{"compound": "V3WC4", "space_group": "Fmm2, no. 42", "method": "DFT-PBEsol", "density of states within about 0.4 eV of the Fermi energy [states/eV per atom]": 0.810, "VC–WC mixing energy (P-6m2 endmembers as reference) [meV atom⁻¹]": 11.87}
{"compound": "MoRuAl", "space_group": "I4mm", "system": "Zn substituting for Al, 1 in 9", "method": "DFT-HSE06", "density of states within about 0.4 eV of the Fermi energy [states/eV per atom]": 0.407}
{"compound": "α′-Ag3In", "space_group": "Pm-3m", "method": "SG4", "density of states within about 0.4 eV of the Fermi energy [states/eV per atom]": 0.311}
{"compound": "Mg3MoO6", "space_group": "R3", "system": "Au substituting for Mg (site 2 of 3), 16.7% Au", "method": "DFT-r2SCAN", "cell length a [Å]": 5.170, "cell parameter along the c axis [Å]": 14.17, "average distance from the dopant site to its 6 nearest neighbors [Å]": 2.302, "ΔV_atom/V_atom [%]": 5.439}
{"compound": "cadmium iodide", "system": "neutral iodine-site vacancy in a sheet, 36-atom cell, I-rich", "method": "mBEEF", "remark": "doubtful: it includes the strain energy of another functional's geometry", "defect formation enthalpy ΔHf [eV]": 2.58}
{"compound": "LaPd2GeSb", "space_group": "Cmme, no. 67", "system": "tin atom occupying a germanium lattice site, 1 in 6", "method": "DFT-r2SCAN", "cell length a [Å]": 6.388, "b-axis length [Å]": 6.394, "cell parameter along the c axis [Å]": 10.46, "average distance from the dopant site to its 4 nearest neighbors [Å]": 2.636, "ΔV_atom/V_atom [%]": 1.276}
{"compound": "ordered Ta0.6Nb0.4W(110) surface", "space_group": "P2/m, no. 10", "system": "9.5 Å film", "method": "DFT-r2SCAN", "remark": "doubtful", "density of states within about 0.2 eV of the Fermi energy [states/eV per atom]": 0.778}
{"compound": "MnPdO4", "space_group": "P2_1/c, no. 14", "system": "neutral manganese antisite on the palladium site, 36-atom cell", "method": "DFT-r2SCAN", "mean radial displacement of the defect's first coordination shell (positive outward) [Å]": -0.081, "maximum host-atom displacement [Å]": 0.121}
{"compound": "Hf3TaRu2", "space_group": "P4/mmm, no. 123", "system": "tungsten atom occupying a hafnium lattice site (13-fold site), 1 in 12", "method": "DFT-HSE06", "density of states within about 0.4 eV of the Fermi energy [states/eV per atom]": 0.453}
{"compound": "Ag2AlBSe4", "space_group": "I-4, no. 82", "method": "MACE-MPA-0 (machine-learned potential)", "bulk modulus K [GPa]": 58}
{"compound": "IrCuO4(110) surface", "space_group": "I4_1md, no. 109", "system": "8.8 Å film", "method": "HISS", "remark": "doubtful", "theoretical direct band gap [eV]": 0.424}
{"compound": "Sc3Rh2Al", "space_group": "P4/mmm", "system": "(110) surface, 6.8 Å film", "method": "DFT-r2SCAN", "remark": "doubtful", "density of states within about 0.2 eV of the Fermi energy [states/eV per atom]": 0.667}
{"compound": "La3Fe2Cu2Si4", "space_group": "Immm", "method": "GAM", "density of states within about 0.4 eV of the Fermi energy [states/eV per atom]": 0.763}
{"compound": "Ni3Cu(010) surface", "space_group": "C2/m, no. 12", "system": "7.4 Å film", "method": "HISS", "remark": "doubtful: it includes the strain energy of another functional's geometry", "γ_surf [J/m^2]": 1.74}
{"compound": "Y8P3Se4S", "space_group": "R-3m, no. 166", "system": "scandium atom occupying an yttrium lattice site (next to 2 P, 1 S and 3 Se), 1 in 16", "method": "DFT-r2SCAN", "cell length a [Å]": 7.996, "cell parameter along the c axis [Å]": 19.97, "average distance from the dopant site to its 6 nearest neighbors [Å]": 2.788, "ΔV_atom/V_atom [%]": -0.901}
{"compound": "RuRhPtAl3(010) surface", "space_group": "Amm2, no. 38", "system": "4.2 Å film", "method": "r²SCAN+SOC", "E_vac − EF [eV]": 4.87}